Computed values

With r²SCAN+rVV10//rev-vdW-DF2, we obtain for CH on N-precovered Ir(111) (3.9 N/nm²) (supercell area of 1.03 nm²) (remark: the same calculation in rev-vdW-DF2 missed its lab check on clean surfaces) an E_form using CH4 gas and H2 gas as references of 0.88 eV and a ΔΔE_ads vs. clean surface (positive = weaker binding) of 0.46 eV.
Calculations on adsorbed Mo(C6H6) on the Mo–Si-terminated t-MoSi2(110) surface (t = tetragonal) with r²SCAN+rVV10//rev-vdW-DF2 (remark: the same calculation in rev-vdW-DF2 missed its lab check) yield a formation energy w.r.t. Mo(s) + CH4(g) + H2(g) of 6.57 eV.
Calculations on a vacant Si site near the boundary between HfO2 and a Si(001) substrate (3.0 Å into the Si from interface 2, the lower (001) face of Si against HfO2, at a site bonded to 4 Si, Fermi level at the VBM of Si, against Si) with HSE06 (remark: one site in one model; not converged with the cell's size; not checked against measurements) yield a formation energy, charge state +2 of 3.43 eV.
With r²SCAN+rVV10//rev-vdW-DF2, we obtain for the CHN(CH)CH2CHN adsorbate on the Co/Si-terminated CoSi2(110) facet (remark: the same calculation in rev-vdW-DF2 missed its lab check) an E_f [CH4(g)/NH3(g)/H2(g) reference] of 5.68 eV.
With rev-vdW-DF2, we obtain for atomic N adsorbed on Si-terminated NbSi2(10-12) precovered with 5.9 N per nm² (1.53 nm² cell) (remark: this method missed its lab check on clean surfaces; the surface itself rearranges; the layer rearranges into a lower form than its reference) an E_form using NH3 gas and H2 gas as references of 0.15 eV and a ΔΔE_ads vs. clean surface (positive = weaker binding) of 0.55 eV.
With rev-vdW-DF2, we obtain for H on RuAl(100), Al-terminated and precovered with 16.1 H adatoms/nm² (supercell area of 1.61 nm²) (remark: this method missed its lab check on clean surfaces; the layer rearranges into a higher form than its reference, and a lower one may exist) a formation energy relative to H2(g) of -0.27 eV.
Calculations on CH2 on O-precovered Ru(0001) (11.8 O/nm²) (supercell area of 1.02 nm²) with rev-vdW-DF2 (remark: this method missed its lab check on clean surfaces) yield an E_form using CH4 gas and H2 gas as references of 1.31 eV and a ΔΔE_ads vs. clean surface (positive = weaker binding) of 0.90 eV.
With HSE06, we obtain for interstitial hydrogen near the HfSiO4/Si(001) heterointerface (0.2 Å into the amorphous HfSiO4 from interface 2, the lower (001) face of Si against HfSiO4, bonded to 2 Si at charge +1, bonded to 1 Si at charge -1, Fermi level at the VBM of Si, against H2 molecules) (remark: one site in one model; not checked against measurements) a formation energy, charge state +1 of 0.16 eV, a formation energy, charge state 0 of 0.64 eV and a formation energy, charge state -1 of 1.35 eV.
With RPBE//rev-vdW-DF2, we obtain for tmm adsorbed on Al-terminated Ni2Al3(10-11) (tmm: trimethylenemethane) (remark: the same calculation in rev-vdW-DF2 missed its lab check) an E_form using CH4 gas and H2 gas as references of 3.24 eV.
With r²SCAN+rVV10//rev-vdW-DF2, we obtain for SiH2I on O-precovered (12.3 O/nm²) Ru/Si-terminated CsCl-type RuSi(110) (supercell area of 0.97 nm²) (remark: the same calculation in rev-vdW-DF2 missed its lab check on clean surfaces; the surface itself rearranges; the layer rearranges into a lower form than its reference; an adsorbed state may be short-lived; the layer has a lower arrangement that the search missed; the search may have missed a lower arrangement of the layer; may include a further rebuilding of the surface) an E_f [SiH4(g)/HI(g)/H2(g) reference] of -1.38 eV and a ΔΔE_ads vs. clean surface (positive = weaker binding) of 1.04 eV.
Calculations on Al(CH3)Cl_ad on the RhAl(110) facet terminated by both Al and Rh and already bearing Al(CH3) at a surface density of 5.9 nm⁻² (supercell area of 1.01 nm²) with r²SCAN+rVV10//rev-vdW-DF2 (remark: the same calculation in rev-vdW-DF2 missed its lab check on clean surfaces) yield a formation energy (reference phases: Al(s), CH4(g), HCl(g), H2(g)) of -2.07 eV and a ΔΔE_ads vs. clean surface (positive = weaker binding) of 0.19 eV.
With optB88-vdW//rev-vdW-DF2, we obtain for Al(N(CH3)2)2 adsorbed on Al/Co-terminated CoAl(110) precovered with 14.3 Al per nm² (0.91 nm² cell) (remark: the same calculation in rev-vdW-DF2 missed its lab check on clean surfaces) a formation energy (reference phases: Al(s), CH4(g), NH3(g), H2(g)) of 0.49 eV and a ΔΔE_ads vs. clean surface (positive = weaker binding) of -0.35 eV.
With r2SCAN, we obtain for an O vacancy near the interface of amorphous La2O3 on amorphous SiO2 (3.1 Å into the amorphous La2O3 from interface 1, at a site bonded to 4 La, Fermi level at the VBM of amorphous La2O3, against O2 molecules) (remark: one site in one model; a lower structure may be missing; not checked against measurements) a formation energy, charge state +2 of -0.46 eV.
With RPBE//rev-vdW-DF2, we obtain for BH2 on B-precovered Mo(321) (16.2 B/nm²) (supercell area of 1.11 nm²) (remark: the same calculation in rev-vdW-DF2 missed its lab check on clean surfaces; the search may have missed a lower arrangement of the layer) an E_form using BH3 gas and H2 gas as references of -1.72 eV and a ΔΔE_ads vs. clean surface (positive = weaker binding) of 0.58 eV.
Calculations on surface-bound NiI on aluminum-terminated NiAl(100) with RPBE//rev-vdW-DF2 (remark: the same calculation in rev-vdW-DF2 missed its lab check) yield a formation energy w.r.t. Ni(s) + HI(g) + H2(g) of -2.28 eV.
With HISS, we obtain for Sn substituting for Si close to the interface of SiO2 with the polar 4H-SiC surfaces (1.2 Å into the amorphous SiO2 from interface 2, the C face, (000-1), of 4H-SiC against SiO2, at a site bonded to 1 C + 3 O, Fermi level at the VBM of 4H-SiC, against grey Sn and Si) (remark: one site in one model; a hybrid's energy for a metal is a doubtful reference; not checked against measurements) a formation energy, charge state 0 of 5.62 eV.